[optB88-vdW//PBE0-D3(BJ)] the gas-phase reaction Si(CH3)3(N(C(CH3)(NCH3))(CH3)) → Si(CH3)3(NC(CH3)(NCH3)) + CH3 (remark: not checked against measurements; a species has a lower, rearranged form): enthalpy of reaction at 298 K = 314.0 kJ/mol
[r2SCAN with semicore states] indium gallium oxide (amorphous, 3 In per 1 Ga), O atom (bonded to 4 In at 2.09 to 2.32 Å), quenched structure 4, no defects (remark: such values missed their lab check; a learned potential made the glass): oxygen-17 quadrupolar coupling C_Q = 3.37 MHz
[r2SCAN-D4/SMD//B3LYP-D4 with no outer waters] the aqueous equilibrium [Al(H2O)6]³⁺ + H2PO2⁻ ⇌ [Al(H2PO2)(H2O)5]²⁺ + H2O, ligand, in any protonation state: hypophosphite (remark: the same calculation in ωB97M-V/SMD missed its lab check; the method's mean absolute error on like measurements is 8.8 log units): log K for binding at 25 °C = 13.5
[ωB97M-V/SMD//B3LYP-D4] Ge(OH)F₂–OGe(OH)₃ + H₃O⁺(aq) (Ge–O acid hydrolysis, GeO₂ cluster model), extra explicit waters: 3, etchant: 1 M, mechanism: associative (remark: this method missed its lab check; in ωB97M-V/SMD it lies below a neighboring minimum, so is no barrier from that side; probably too high, as the hydronium must stay beside the bond): Gibbs free energy change at 25 °C from the isolated reactants to the third transition state (transfer of hydrogen) = 15.0 kJ/mol
[r2SCAN] amorphous In-Ga-Zn oxide (In:Ga:Zn = 1:3:6), O atom (neighbours Ga at 1.79 Å (which has 4 O), Ga at 1.79 Å (4 O), Zn at 2.39 Å (5 O); 2.58 Å from the defect) at an O vacancy holding one H (charge +1; as H on metal; the missing O was bonded to 1 Ga and 3 Zn; nearest metals Zn at 1.8 Å, Zn at 1.9 Å, Zn at 2.3 Å, Ga at 2.8 Å and Zn at 3.3 Å) (remark: not checked against measurements; a learned potential made the glass; without the cell's charged background, about 0.2 eV higher per unit of positive charge; with the core hole its sign may differ): O 1s BE shift (initial state only) vs. mean O BE of the defect-free film = 0.20 eV, defect-induced initial-state shift in the O 1s binding energy of the same atom = 0.38 eV
[PBE0-D3(BJ)//ωB97X-D3(BJ)] gas-phase dissociative electron attachment e⁻ + tBu-dad → (CH3)3CNCHCHN⁻ + tBu, parent molecule: 1,4-di-tert-butyl-1,4-diazabutadiene (remark: not checked against measurements): thermodynamic threshold energy at 0 K = 2.11 eV
[r2SCAN] amorphous multicomponent oxide with In, Ga and Zn cations in a mole ratio of 5:1:3, Zn atom (bonded to 5 O at 1.98 to 2.08 Å), quenched structure 4, no defects (remark: such values missed their lab check; a learned potential made the glass): C_Q (e²qQ/h) of ⁶⁷Zn = 21.7 MHz, η (EFG) = 0.53
[HSE06] O on N's site in a stack of amorphous HfO2 between TaN(001) electrodes, in the electrode's outer plane at interface 1, at a site bonded to 1 Hf + 5 Ta, 8.0×10¹³ per cm² (remark: one site in one model): atoms-in-molecules (AIM) net charge on the oxygen atom = -1.45 e
[ωB97X-D3(BJ)] gaseous triaz⁻, singlet, anion of: the neutral radical of the 1,3-diisopropyltriazenido ligand: zero-point vibrational energy (ZPVE) = 5.473 eV
[r2SCAN] amorphous multicomponent oxide with In, Ga and Zn cations in a mole ratio of 4:2:3, In atom (bonded to 6 O; 3.84 Å from the defect) at interstitial H (charge +1; as a hydroxyl; nearest metals Zn at 2.4 Å, In at 2.4 Å, In at 2.7 Å, In at 2.8 Å and In at 3.0 Å) (remark: not checked against measurements; a learned potential made the glass; without the cell's charged background, about 0.2 eV higher per unit of positive charge; with the core hole its sign may differ): In 1s BE shift (initial state only) vs. mean In BE of the defect-free film = -0.21 eV, defect-induced initial-state shift in the In 1s binding energy of the same atom = 0.10 eV
[PBE0-D3(BJ)//ωB97X-D3(BJ)] gas-phase dissociation AlMe2Ph → AlMePh + CH3 (remark: not checked against measurements): energy required to break the bond at T = 0 K = 3.42 eV
[optB88-vdW//r2SCAN+rVV10] H/O/TiN(111) with a full O layer on the next-layer N sites and an H:O ratio of 1:3, H sitting on O, reaction O-H* + HfCp(OMe)3 → O-Hf(C5H5)(OMe)2* + MeOH (with further changes of bonds; HfCp(OMe)3 = (cyclopentadienyl)trimethoxohafnium), A = 0.93 nm² per cell (remark: not checked against measurements): reaction energy from the separated reactants to the adsorbed products = -1.69 eV